Simulation summary

| formula | symmetry | case | method | remark | result |
|---|---|---|---|---|---|
| a Si dangling bond (backed by three O) with added S near the interface of SiO2 on Si0.75Ge0.25(110) strained to Si | - | 4.3 Å into the amorphous SiO2 from interface 2 | HSE06 | one site in one model; shallow levels aren't counted; a lower structure may be missing | equilibrium trap charge state with the Fermi level at E_v of Si₀.₇₅Ge₀.₂₅ 0.00 e; favored charge state under n-type-limit conditions, E_F = E_C of Si₀.₇₅Ge₀.₂₅ -1 e |
| reaction cyclo[C(CHCH2)CHCHCHCH]* → cyclo[C(CCH2)CHCHCHCH]* + H* on Ni-terminated δ-Ni2Si(100) (axes b < a < c) precovered with 15.3 Si per nm² | - | 1.05 nm² surface supercell | rev-vdW-DF2 | this method missed its lab check on clean surfaces' barriers; the barrier may be too high, as the path starts above the reactants' lowest state | activation barrier relative to the adsorbed reactant 1.73 eV; change in apparent activation energy relative to the clean surface, both measured from the gas phase 1.69 eV |
| hydroxylated monoclinic HfO2(-111), with 2.3 terminal OH and 2.3 bridging OH per nm² | - | surface Hf atom (bonded to 6 O, and to Cl of the adsorbate; 1.6 Å below the adsorbate-free surface's top heavy atom; one of 2 alike) beside intact adsorbed SOCl2, coverage 0.76 per nm² | r2SCAN ΔSCF on r2SCAN+rVV10 geometries | its lab check passed, but had no case like this; partly dissociated, with a bond stretched by over 18%; its calibration, in a metal, may not carry over; at best metastable, as a reacted form is lower; less sure for a transition metal in a compound | Hf 4f7/2 binding energy (referenced to the vacuum level of the adsorbate-free surface, calibrated to one measured line) 21.52 eV |
| cubic Al3 Sc1 | Pm3̄m, cubic | suspended 2.15 nm diameter [111]-oriented nanowire, longitudinal transport at 300 K, one 151-atom Al₁₁₃Sc₃₈ unit per period | r2SCAN | not checked against measurements; the k-mesh may miscount a channel | G_ball (ΔE_F = -0.2 eV) 9.52 G₀; G_ball (ΔE_F = -0.1 eV) 8.07 G₀; G_ball (ΔE_F = +0.1 eV) 8.12 G₀; G_ball (ΔE_F = +0.2 eV) 7.97 G₀ |
| gas-phase ion-pair formation e⁻ + S(OEt)2 → S(OEt)⁻ + OEt⁺ (rearranged) + e⁻ | - | - | ωB97M-V//ωB97X-D3(BJ) | not checked against measurements | thermodynamic threshold (T = 0 K) 7.30 eV |
| the reaction HCHO* → CH2* + O* on Si/Ti-terminated Ti5Si3(0001) | - | - | RPBE//rev-vdW-DF2 | not checked against measurements; the program warned about an electronic state; an adsorbed atom has sunk below the surface | Δ_rE for separately adsorbed species -2.12 eV |
| tetragonal Al3 Ru2 | I4/mmm, tetragonal | self-supporting film (orientation (001), thickness 1.43 nm), slab of 10 atomic layers cleaved to leave Al 1.26 Å above the underlying Ru plane on each face | r2SCAN | - | g(E_F), electronic density of states per atom at the Fermi level 0.193 states/(eV atom) |
| germanium-doped AlP (F-43m) with a dopant concentration of 3.8×10²⁰ atoms/cm³ (1.56% of the phosphorus replaced) | - | neutral dopants in a periodic supercell, lattice constants fixed at the undoped r2SCAN values, 3m site symmetry, without SOC | TASK on r2SCAN geometries | not checked against measurements; another form is close in energy, and other methods may prefer it; the valence band edge is ill-defined | shift of the lowest majority-spin VBM-derived level upon doping -0.182 eV; spectral weight carried by the lowest level split from the top of the valence band, for majority spin 11 %; shift of the second-lowest majority-spin VBM-derived level upon doping -0.134 eV; VBM spectral weight in the second lowest of its split levels (majority spin) 35 %; doping-induced shift of the third-lowest split valence-band-edge level (majority spin) 0.149 eV; SW of the third-lowest valence-band-edge sublevel, majority spin 22 % |
| monoclinic ZrO₂ | P2₁/c, monoclinic | Ca–N defect pair (CaZr–NO), lowest-energy configuration for each charge state | HSE06 | not checked against measurements | formation enthalpy change ΔH_f of the defect (q = +3, E_F = E_VBM) at -1.5% hydrostatic volumetric strain 310 meV; formation enthalpy change ΔH_f of the defect (q = +3, E_F = E_VBM) at +1.5% hydrostatic volumetric strain -337 meV; formation energy at -2% (001) biaxial strain relative to the unstrained crystal, charge state +3, Fermi level at the valence band maximum 62 meV; formation energy at +2% (001) biaxial strain relative to the unstrained crystal, charge state +3, Fermi level at the valence band maximum -413 meV; formation energy relative to the unstrained crystal at -1% strain under [100] uniaxial stress, charge +3, Fermi energy at the valence band edge 81 meV; formation energy relative to the unstrained crystal at +1% strain under [100] uniaxial stress, charge +3, Fermi energy at the valence band edge -92 meV |
| polar orthorhombic (Pca21) HfO2 with Sc on 12.5% of the cation sites and compensating vacancies on 3.12% of the O sites | - | (111) film at -2% biaxial strain, one quasi-random Hf28Sc4O62 cell, uniform polarization reversal through the tetragonal structure | PBEsol | not checked against measurements; includes an atom's hop to another site; the tetragonal structure is distorted | polarization reversal barrier 51.3 meV per formula unit; ΔE between final and initial polarization states, E_final − E_initial, with dopants kept on their original sites 17.1 meV per formula unit; half the switched polarization along c 52.6 μC/cm2 |
| amorphous InGaZnO4 of low density (5.24 g/cm³) | - | O atom (bonded to 2 In and 2 Ga; 3.74 Å from the defect) at an O vacancy with one H 2.4 Å away (charge -1; as H on metal; the missing O was bonded to 1 Ga and 2 Zn; the metals nearest to the vacant site are Zn at 1.5 Å, Ga at 1.6 Å, Zn at 1.6 Å, Zn at 3.5 Å and Ga at 3.6 Å) | HSE06 on r2SCAN geometries | such values missed their lab check; a learned potential made the glass; metals trap two of the electrons, and in HSE06 such forms are almost never as stable as charge +1 | ¹⁷O quadrupole coupling C_Q (eQV_zz/h) -2.38 MHz |
| dissociation of adsorbed HCOOH into adsorbed CHOH and O on Ru(0001) with 1.3 preadsorbed Cp ligands per nm² | - | 1.59 nm² surface supercell | r2SCAN+rVV10//rev-vdW-DF2 | the same calculation in rev-vdW-DF2 missed its lab check on clean surfaces' barriers; any barrier to entering the layer is left out | E_TS relative to the gas-phase reactant -0.19 eV |
| alpha-As₂Se₃ | - | Pt-for-As substitution (PtAs), site 4e (3 × Se, mean bond length 2.42 Å) | HSE06 | - | nearest-neighbour distance d_NN of Pt (neighbour: Se), charge -2 2.39 Å; off-centre displacement of the Pt atom at charge -2 1.86 Å; nearest-neighbour distance d_NN of Pt (neighbour: Se), charge -3 2.39 Å; off-centre displacement of the Pt atom at charge -3 1.21 Å |
| amorphous Ru45W30C25 | - | melt-quenched | PBEsol | some light atoms bonded to each other; a learned potential made the glass | mass per unit volume 13.9 g cm⁻³ |
| 2D GeTe (monolayer, SnS prototype) | - | nonpolar reference, at the polar phase's lattice | r2SCAN+rVV10 | not checked against measurements; the gap closes, so it's sensitive to the k-mesh | ΔE vs. the polar structure 117.62 meV per 4-atom cell |
| organosilicate glass (SiCOH) with one methyl group to three Si (modelled as Si30C10O55H30) | - | reaction Si-O + CH3OH → Si-OCH3 + H-O of one molecule with one Si-O bond, at one 1.62 Å bond picked as typical, with the attacked Si bonded to 4 O, and the leaving O to 2 Si at an angle of 136° to the bond | r2SCAN+rVV10 | barely checked against measurements; the glass is a bond-switching model; probably about 0.2 eV too low, to judge by coupled cluster on molecules; the highest of 2 saddles | energy of the activated complex relative to the free gas and the bare glass 1.47 eV; ΔE‡ relative to the molecule's lowest minimum beside the bond 1.53 eV |
| amorphous indium-gallium oxide (1:1 In:Ga) | - | O atom (bonded to 2 Ga; 2.94 Å from the defect) at interstitial H (charge +1; as a hydroxyl; nearest metals In at 2.5 Å, In at 2.6 Å, In at 2.7 Å, Ga at 2.8 Å and Ga at 2.8 Å) | r2SCAN | such values missed their lab check; a learned potential made the glass; includes a lasting rearrangement of the glass | ¹⁷O quadrupole coupling C_Q (eQV_zz/h) -5.57 MHz; EFG tensor asymmetry 0.62 |
| a single Cu adatom on Al(111) with W in a quarter of its top layer | - | - | transition-state theory on r2SCAN+rVV10 | not checked against measurements; the adatom is metastable, as it's lower once it enters or rearranges the surface; the added element's arrangement is assumed | adatom hop rate per path along the easy diffusion direction at 25 °C 640000 s⁻¹; adatom hop rate per path along the easy diffusion direction at 100 °C 1.3e+07 s⁻¹; adatom hop rate per path along the easy diffusion direction at 250 °C 3.9e+08 s⁻¹; adatom hop rate per path along the easy diffusion direction at 400 °C 2.6e+09 s⁻¹ |
| HfZrO4 | Pc | Sr on Hf's site next to Y on Zr's site, polar orthorhombic phase, Hf and Zr in alternate (001) planes, charge -1 | r2SCAN | - | Bader charge of one O atom 3.0 Å from the defect center -1.33 e; Bader charge of one O atom 3.2 Å from the defect center -1.34 e; Bader charge of one O atom 3.6 Å from the defect center -1.30 e; Bader charge of one O atom 3.7 Å from the defect center -1.33 e; Bader charge of one O atom 3.8 Å from the defect center -1.35 e; Bader charge of one O atom 3.9 Å from the defect center -1.36 e |
| amorphous In-Zn oxide (In:Zn = 2:1) | - | In atom (bonded to 5 O; 3.53 Å from the defect) at an O vacancy holding one H (charge -1; as H on metal; the missing O was bonded to 3 In and 1 Zn; nearest metals In at 1.8 Å, In at 2.3 Å, Zn at 2.7 Å, In at 3.7 Å and In at 3.8 Å) | LAK on r2SCAN geometries | such values missed their lab check, which had only other elements; a learned potential made the glass; it may ionize in a larger cell; metals trap two of the electrons, and in HSE06 such forms are almost never as stable as charge +1; the sign means little, as η is near 1 | ¹¹⁵In quadrupolar coupling constant C_Q -242 MHz |
| Co on Zr's site in free-standing monolayer 1T-ZrS2 | - | - | dielectric-dependent range-separated hybrid r2SCAN | a charge is only barely stable | stable charge state at midgap Fermi level -1 e; stable charge state, max. 2 e; most negative stable charge state -2 e |
| Si | - | Se–Sn defect pair (SeSi–SnSi), charge +1, spin 1/2, about C3v symmetry, nucleus: Se with 3 Si at 2.51 Å and 1 Sn at 2.71 Å, part of the defect, 2.51 Å from the atom with the most spin | PBEsol on HSE06 geometries | probably depends on the cell's size | net spin within the atom's Voronoi cell 0.038 electrons |
| freestanding 1L h-BN | - | one impact of a neutral 25 eV Ar atom, incidence angle 0°, b = 0.71 Å from the top B and b = 0.73 Å from the top N, T_slab = 0 K, depth below the uppermost host atom, negative above | r2SCAN molecular dynamics | one trajectory, not a mean | projectile–nearest-atom separation at 81.5 fs 2.89 Å; projectile–nearest-atom separation at 110.1 fs 3.11 Å |
| amorphous indium-gallium oxide (3:1 In:Ga) | - | O atom (bonded to 3 In and 1 Ga; 2.65 Å from the defect) at interstitial H (charge -1; as a hydroxyl; nearest metals In at 2.4 Å, In at 2.6 Å, In at 2.8 Å, In at 2.8 Å and In at 3.5 Å) | r2SCAN | not checked against measurements; a learned potential made the glass; it may ionize in a larger cell; metals trap two of the electrons, and in HSE06 such forms are almost never as stable as charge +1; includes a lasting rearrangement of the glass; without the cell's charged background, about 0.2 eV higher per unit of positive charge; with the core hole its sign may differ | initial-state O 1s core-level binding energy shift relative to the O average in the defect-free film -0.12 eV; initial-state ΔBE(O 1s) vs. the same atom without the defect -0.09 eV |